MnPdAl (P6₃/mmc) was studied in r²SCAN, where its density equals 7.04 g/cm3, its energy above the lowest-energy combination of other phases equals 8 meV/atom, its cohesion energy equals 4.25 eV atom⁻¹ and its electronic density of states at the Fermi level N(EF) equals 0.33 per eV per atom.
LiYS₂ (R-3m) was studied in DD-r2SCANH with spin-orbit coupling, where its minimum direct energy gap less the fundamental gap with the dielectric-dependent hybrid DD-r²SCANH equals 1.14 eV.
(POBr₃)₂(Br₂) (P-1) was studied in r2SCAN+rVV10, where its atomic volume equals 29.7 Å³/atom.
Within r²SCAN, NaCrSnO₄ (Pm) is found to have an atomic volume of 12.9 Å³/atom.